compound	symmetry	case	method	surface energy [J/m²]
rhombohedral GaVC2	R3m	(11-20) facet, 6.5 Å slab	MACE-MPA-0 (machine-learned potential)	1.65